## Cr₂Mo₂V₃ in C2/m
r2SCAN meta-GGA results
number of electrons in occupied 3d states per V atom: 3.9
occupied V 3d band center relative to the Fermi level: -1.44 eV
number of electrons in occupied 4d states per Mo atom: 5.3
occupied Mo 4d band center relative to the Fermi level: -2.58 eV
number of electrons in occupied 3d states per Cr atom: 5.1
occupied Cr 3d band center relative to the Fermi level: -1.78 eV

## Ag₃CsCl₆ in P1
r2SCAN+rVV10 results
number of electrons in occupied 5p states per Cs atom: 6.0
occupied Cs 5p band center relative to the Fermi level: -6.70 eV
number of electrons in occupied 4d states per Ag atom: 9.7
occupied Ag 4d band center relative to the Fermi level: -2.90 eV
number of electrons in occupied 3p states per Cl atom: 5.5
occupied Cl 3p band center relative to the Fermi level: -2.52 eV

## Cd₂MgYb in Fm-3m
r2SCAN meta-GGA results
number of electrons in occupied 5d states per Yb atom: 3.1
occupied Yb 5d band center relative to the Fermi level: -2.03 eV
number of electrons in occupied 4f states per Yb atom: 13.8
occupied Yb 4f band center relative to the Fermi level: -0.29 eV
number of electrons in occupied 4d states per Cd atom: 9.9
occupied Cd 4d band center relative to the Fermi level: -9.04 eV

## ZnRh₅Fe₂B₂ in P4/mbm
r2SCAN meta-GGA results
number of electrons in occupied 2p states per B atom: 2.4
occupied B 2p band center relative to the Fermi level: -4.99 eV

## CaLiAs in Pnma
r2SCAN meta-GGA results
number of electrons in occupied 4s states per As atom: 1.7
As 4s-band center vs. VBM (occupied states): -9.87 eV
number of electrons in occupied 4p states per As atom: 5.0
As 4p-band center vs. VBM (occupied states): -1.78 eV

## Ga₅PdCo₄ in P4/mmm
r2SCAN meta-GGA results
number of electrons in occupied 3d states per Co atom: 8.0
occupied Co 3d band center relative to the Fermi level: -1.85 eV
number of electrons in occupied 4d states per Pd atom: 9.3
occupied Pd 4d band center relative to the Fermi level: -3.88 eV
number of electrons in occupied 4s states per Ga atom: 1.0
occupied Ga 4s band center relative to the Fermi level: -7.84 eV

## C₈H₂₄AuIP₂ in Cmcm
r2SCAN+rVV10 results
number of electrons in occupied 5p states per I atom: 5.7
I 5p-band center vs. VBM (occupied states): -0.11 eV

## AlCuNiCo in F-43m
r2SCAN meta-GGA results
number of electrons in occupied 3p states per Al atom: 2.7
occupied Al 3p band center relative to the Fermi level: -3.95 eV

## ZnIrSr₆ in C2/m
r2SCAN+rVV10 results
number of electrons in occupied 5d states per Ir atom: 9.0
occupied Ir 5d band center relative to the Fermi level: -1.89 eV
number of electrons in occupied 3d states per Zn atom: 10
occupied Zn 3d band center relative to the Fermi level: -7.53 eV

## Y2Co2B2CN in P4mm
r2SCAN meta-GGA results
number of electrons in occupied 2p states per C atom: 3.3
occupied C 2p band center relative to the Fermi level: -2.63 eV
number of electrons in occupied 2p states per N atom: 4.1
occupied N 2p band center relative to the Fermi level: -4.23 eV

## CaNi3Zn2 in P6/mmm
r2SCAN meta-GGA results
number of electrons in occupied 3d states per Ni atom: 9.0
occupied Ni 3d band center relative to the Fermi level: -1.57 eV
number of electrons in occupied 3d states per Zn atom: 10
occupied Zn 3d band center relative to the Fermi level: -7.40 eV

## C₁₀H₂₁ClN₂O in P2₁
r2SCAN+rVV10 results
number of electrons in occupied 2p states per N atom: 3.3
N 2p-band center vs. VBM (occupied states): -6.50 eV
number of electrons in occupied 3p states per Cl atom: 5.7
Cl 3p-band center vs. VBM (occupied states): -0.96 eV

## Cu₂YTe₃ in C2/m
r2SCAN+rVV10 results
number of electrons in occupied 4d states per Y atom: 2.1
number of electrons in occupied 3d states per Cu atom: 9.8
occupied Cu 3d band center relative to the Fermi level: -2.48 eV
number of electrons in occupied 5s states per Te atom: 1.8
occupied Te 5s band center relative to the Fermi level: -10.99 eV
number of electrons in occupied 5p states per Te atom: 4.5

## GaZn₃Pt₃ in R-3m
r2SCAN meta-GGA results
number of electrons in occupied 4p states per Ga atom: 2.6
occupied Ga 4p band center relative to the Fermi level: -4.49 eV

## MoDySr₂O₆ in P2₁/c
r2SCAN+U results
number of electrons in occupied 5d states per Dy atom: 1.3
Dy 5d-band center vs. VBM (occupied states): -4.06 eV
number of electrons in occupied 4d states per Mo atom: 3.5
Mo 4d-band center vs. VBM (occupied states): -4.98 eV
number of electrons in occupied 2p states per O atom: 5.0
O 2p-band center vs. VBM (occupied states): -3.50 eV

## ZnPdCoHf in F-43m
r2SCAN meta-GGA results
number of electrons in occupied 3d states per Zn atom: 9.9
occupied Zn 3d band center relative to the Fermi level: -7.18 eV

## MoThB₄ in Cmmm
r2SCAN meta-GGA results
number of electrons in occupied 2p states per B atom: 2.4
occupied B 2p band center relative to the Fermi level: -4.31 eV

## C₈H₁₃Br₂NO₄ in P2₁
r2SCAN+rVV10 results
number of electrons in occupied 2p states per N atom: 2.1
N 2p-band center vs. VBM (occupied states): -7.53 eV
number of electrons in occupied 4p states per Br atom: 5.1
Br 4p-band center vs. VBM (occupied states): -1.04 eV

## Rh₂La₄I in R-3m
r2SCAN+rVV10 results
number of electrons in occupied 5p states per I atom: 5.2
occupied I 5p band center relative to the Fermi level: -5.13 eV

## Mo₃NbTa in C2/m
r2SCAN meta-GGA results
number of electrons in occupied 5d states per Ta atom: 3.9
occupied Ta 5d band center relative to the Fermi level: -2.20 eV
number of electrons in occupied 4d states per Nb atom: 4.2
occupied Nb 4d band center relative to the Fermi level: -2.18 eV
number of electrons in occupied 4d states per Mo atom: 5.2
occupied Mo 4d band center relative to the Fermi level: -2.36 eV

## BiSn₂Ba in Cmcm
r2SCAN+rVV10 results
number of electrons in occupied 5p states per Ba atom: 6.0
occupied Ba 5p band center relative to the Fermi level: -14.30 eV
number of electrons in occupied 5s states per Sn atom: 1.6
occupied Sn 5s band center relative to the Fermi level: -7.05 eV
number of electrons in occupied 5p states per Sn atom: 2.8
occupied Sn 5p band center relative to the Fermi level: -2.66 eV

## Sn₂PdLa₈ in C2/m
r2SCAN meta-GGA results
number of electrons in occupied 5s states per Sn atom: 1.3
occupied Sn 5s band center relative to the Fermi level: -7.20 eV
number of electrons in occupied 5p states per Sn atom: 2.8
occupied Sn 5p band center relative to the Fermi level: -1.97 eV

## MnLi₂Cl₅ in Cm
r2SCAN+U results
number of electrons in occupied 3d states per Mn atom: 5.1
Mn 3d-band center vs. VBM (occupied states): -3.30 eV
number of electrons in occupied 3p states per Cl atom: 5.6
Cl 3p-band center vs. VBM (occupied states): -1.61 eV

## Pt₃O₄ (triplatinum tetroxide) in Pm-3n
r2SCAN meta-GGA results
number of electrons in occupied 5d states per Pt atom: 8.0
occupied Pt 5d band center relative to the Fermi level: -3.43 eV
number of electrons in occupied 2p states per O atom: 4.9
occupied O 2p band center relative to the Fermi level: -4.73 eV

## WCe₆O₁₂ in R-3
r2SCAN+U results
number of electrons in occupied 2p states per O atom: 4.8
occupied O 2p band center relative to the Fermi level: -4.25 eV

## Co₉EuSi₂ in I4₁/amd
r2SCAN meta-GGA results
number of electrons in occupied 5d states per Eu atom: 2.3
occupied Eu 5d band center relative to the Fermi level: -2.99 eV
number of electrons in occupied 4f states per Eu atom: 6.7
occupied Eu 4f band center relative to the Fermi level: -0.45 eV
number of electrons in occupied 3d states per Co atom: 7.8
occupied Co 3d band center relative to the Fermi level: -2.54 eV

## ordered BaIn₀.₅Ga₁.₅ in Cm
r2SCAN meta-GGA results
number of electrons in occupied 4s states per Ga atom: 1.3
occupied Ga 4s band center relative to the Fermi level: -6.21 eV
number of electrons in occupied 4p states per Ga atom: 2.5
occupied Ga 4p band center relative to the Fermi level: -2.45 eV

## Ca3Pd2Zn in Pnma
r2SCAN meta-GGA results
number of electrons in occupied 4d states per Pd atom: 9.7
occupied Pd 4d band center relative to the Fermi level: -2.93 eV
number of electrons in occupied 3d states per Zn atom: 10
occupied Zn 3d band center relative to the Fermi level: -7.52 eV

## TcCoAcO₆ in P312
r2SCAN+U results
number of electrons in occupied 3d states per Co atom: 7.1
Co 3d-band center vs. VBM (occupied states): -2.89 eV
number of electrons in occupied 6d states per Ac atom: 0.9
Ac 6d-band center vs. VBM (occupied states): -4.33 eV
number of electrons in occupied 5f states per Ac atom: 0.4
Ac 5f-band center vs. VBM (occupied states): -3.65 eV

## Mn₂FeTi₃P₆O₂₄ in R3
r2SCAN+U results
number of electrons in occupied 3d states per Mn atom: 5.1
Mn 3d-band center vs. VBM (occupied states): -4.00 eV
number of electrons in occupied 3d states per Fe atom: 6.1
Fe 3d-band center vs. VBM (occupied states): -3.45 eV
number of electrons in occupied 3d states per Ti atom: 1.9
Ti 3d-band center vs. VBM (occupied states): -6.53 eV

## Ga₃RhRu₂Sc₃ in P-62m
r2SCAN meta-GGA results
number of electrons in occupied 3d states per Sc atom: 1.8
occupied Sc 3d band center relative to the Fermi level: -2.15 eV
number of electrons in occupied 4d states per Ru atom: 7.6
occupied Ru 4d band center relative to the Fermi level: -2.07 eV
number of electrons in occupied 4d states per Rh atom: 8.4
occupied Rh 4d band center relative to the Fermi level: -2.72 eV

## K2LaPu3O12 in C2/m
r2SCAN+U results
number of electrons in occupied 3p states per K atom: 6.0
K 3p-band center vs. VBM (occupied states): -12.51 eV
number of electrons in occupied 5d states per La atom: 1.0
La 5d-band center vs. VBM (occupied states): -3.19 eV
number of electrons in occupied 4f states per La atom: 0.2
La 4f-band center vs. VBM (occupied states): -1.95 eV